DFT results

crystal  space group  theory  result
cubic InGa3Sb4  P-43m  r2SCAN+rVV10  mean atoms-in-molecules (AIM) basin volume for In 26.5 Å^3; mean atoms-in-molecules (AIM) basin volume for Ga 21.0 Å^3; mean atoms-in-molecules (AIM) basin volume for Sb 37.5 Å^3
Ac2SnS5  Pbam  r2SCAN  mean atoms-in-molecules (AIM) basin volume for Ac 23.2 Å^3; mean atoms-in-molecules (AIM) basin volume for Sn 15.9 Å^3; mean atoms-in-molecules (AIM) basin volume for S 26.8 Å^3
tetragonal BaMg4Zn9  I4/mcm  r2SCAN  mean atoms-in-molecules (AIM) basin volume for Ba 28.0 Å^3; mean atoms-in-molecules (AIM) basin volume for Mg 6.8 Å^3; mean atoms-in-molecules (AIM) basin volume for Zn 22.4 Å^3
VOSe  P3m1  r2SCAN+rVV10  mean atoms-in-molecules (AIM) basin volume for V 8.8 Å^3; mean atoms-in-molecules (AIM) basin volume for O 13.9 Å^3; mean atoms-in-molecules (AIM) basin volume for Se 24.0 Å^3
hexagonal Sc10PdAg3  P63/mmc  r2SCAN  mean atoms-in-molecules (AIM) basin volume for Sc 15.9 Å^3; mean atoms-in-molecules (AIM) basin volume for Pd 35.0 Å^3; mean atoms-in-molecules (AIM) basin volume for Ag 33.5 Å^3
double perovskite NaLaMgTeO6  -  r2SCAN  mean atoms-in-molecules (AIM) basin volume for Na 8.8 Å^3; mean atoms-in-molecules (AIM) basin volume for La 17.1 Å^3; mean atoms-in-molecules (AIM) basin volume for Mg 4.6 Å^3; mean atoms-in-molecules (AIM) basin volume for Te 8.2 Å^3; mean atoms-in-molecules (AIM) basin volume for O 13.8 Å^3
β-ammonium carbamate (NH4CH2O2N)  -  r2SCAN+rVV10  mean atoms-in-molecules (AIM) basin volume for C 3.8 Å^3; mean atoms-in-molecules (AIM) basin volume for H 2.5 Å^3; mean atoms-in-molecules (AIM) basin volume for O 16.1 Å^3; mean atoms-in-molecules (AIM) basin volume for N 16.1 Å^3
triclinic Bi2CuVO7  P-1  r2SCAN+U  mean atoms-in-molecules (AIM) basin volume for Bi 17.5 Å^3; mean atoms-in-molecules (AIM) basin volume for Cu 9.6 Å^3; mean atoms-in-molecules (AIM) basin volume for V 7.6 Å^3; mean atoms-in-molecules (AIM) basin volume for O 14.0 Å^3
Sc6PdTe2  P-62m  r2SCAN  mean atoms-in-molecules (AIM) basin volume for Sc 14.7 Å^3; mean atoms-in-molecules (AIM) basin volume for Pd 37.1 Å^3; mean atoms-in-molecules (AIM) basin volume for Te 37.4 Å^3
monoclinic RbCuTeSe3  P21/m  r2SCAN+rVV10  mean atoms-in-molecules (AIM) basin volume for Rb 27.8 Å^3; mean atoms-in-molecules (AIM) basin volume for Cu 13.9 Å^3; mean atoms-in-molecules (AIM) basin volume for Te 22.3 Å^3; mean atoms-in-molecules (AIM) basin volume for Se 33.4 Å^3
Li6PS5At  Cc  r2SCAN  mean atoms-in-molecules (AIM) basin volume for Li 3.9 Å^3; mean atoms-in-molecules (AIM) basin volume for P 10.2 Å^3; mean atoms-in-molecules (AIM) basin volume for S 35.2 Å^3; mean atoms-in-molecules (AIM) basin volume for At 57.4 Å^3
HgCd5O6  C2/m  r2SCAN  mean atoms-in-molecules (AIM) basin volume for Hg 17.2 Å^3; mean atoms-in-molecules (AIM) basin volume for Cd 13.9 Å^3; mean atoms-in-molecules (AIM) basin volume for O 12.0 Å^3
tetragonal Sr2AlWO6  I4/mmm  r2SCAN+U  mean atoms-in-molecules (AIM) basin volume for Sr 15.2 Å^3; mean atoms-in-molecules (AIM) basin volume for Al 3.2 Å^3; mean atoms-in-molecules (AIM) basin volume for W 9.3 Å^3; mean atoms-in-molecules (AIM) basin volume for O 12.4 Å^3
monoclinic Co2Rh5Pt5  C2/m  r2SCAN  mean atoms-in-molecules (AIM) basin volume for Co 9.9 Å^3; mean atoms-in-molecules (AIM) basin volume for Rh 13.8 Å^3; mean atoms-in-molecules (AIM) basin volume for Pt 16.1 Å^3
Mg8CuZn4  I4/m  r2SCAN  mean atoms-in-molecules (AIM) basin volume for Mg 15.0 Å^3; mean atoms-in-molecules (AIM) basin volume for Cu 14.4 Å^3; mean atoms-in-molecules (AIM) basin volume for Zn 27.2 Å^3
hexagonal LaIr6Sn4  P-6m2  r2SCAN  mean atoms-in-molecules (AIM) basin volume for La 21.0 Å^3; mean atoms-in-molecules (AIM) basin volume for Ir 20.4 Å^3; mean atoms-in-molecules (AIM) basin volume for Sn 15.4 Å^3
tetragonal Ca8As5Se  I-4  r2SCAN+rVV10  mean atoms-in-molecules (AIM) basin volume for Ca 14.4 Å^3; mean atoms-in-molecules (AIM) basin volume for As 39.5 Å^3; mean atoms-in-molecules (AIM) basin volume for Se 37.1 Å^3
Ca2RhCu2  Immm  r2SCAN  mean atoms-in-molecules (AIM) basin volume for Ca 14.4 Å^3; mean atoms-in-molecules (AIM) basin volume for Rh 28.9 Å^3; mean atoms-in-molecules (AIM) basin volume for Cu 19.9 Å^3
La6AuAl2  P-62m  r2SCAN  mean atoms-in-molecules (AIM) basin volume for La 29.3 Å^3; mean atoms-in-molecules (AIM) basin volume for Au 33.4 Å^3; mean atoms-in-molecules (AIM) basin volume for Al 34.6 Å^3
orthorhombic Ti2Rh3Ge  Cmmm  r2SCAN  mean atoms-in-molecules (AIM) basin volume for Ti 9.2 Å^3; mean atoms-in-molecules (AIM) basin volume for Rh 17.9 Å^3; mean atoms-in-molecules (AIM) basin volume for Ge 14.4 Å^3
orthorhombic La2AlSe  Cmcm  r2SCAN+rVV10  mean atoms-in-molecules (AIM) basin volume for La 25.9 Å^3; mean atoms-in-molecules (AIM) basin volume for Al 31.0 Å^3; mean atoms-in-molecules (AIM) basin volume for Se 34.0 Å^3
cubic NaLi2Sb  Fm-3m  r2SCAN  mean atoms-in-molecules (AIM) basin volume for Na 9.8 Å^3; mean atoms-in-molecules (AIM) basin volume for Li 4.1 Å^3; mean atoms-in-molecules (AIM) basin volume for Sb 60.9 Å^3
triclinic NbV3(PO4)6  P1  r2SCAN+U  mean atoms-in-molecules (AIM) basin volume for Nb 8.8 Å^3; mean atoms-in-molecules (AIM) basin volume for V 6.5 Å^3; mean atoms-in-molecules (AIM) basin volume for P 2.8 Å^3; mean atoms-in-molecules (AIM) basin volume for O 15.8 Å^3
monoclinic SmEr3S6  P21/m  r2SCAN  mean atoms-in-molecules (AIM) basin volume for Sm 17.6 Å^3; mean atoms-in-molecules (AIM) basin volume for Er 14.8 Å^3; mean atoms-in-molecules (AIM) basin volume for S 27.9 Å^3